Task: estimate the GGA-PBE result for Mo2SF (space group P-6m2).
Answer: magnetic moment 0.00 μB/atom

Q: What does r2SCAN+rVV10 give for B6CuSi (space group C2/m)?
A: The magnetic moment is 0.00 μB/atom.

Task: estimate the r²SCAN result for AlLaO3 (space group I4/mcm).
Answer: magnetic moment 0.00 μB/atom

Q: What does r²SCAN give for Li2N2Ti (space group Pmma)?
A: The magnetic moment is 0.00 μB/atom.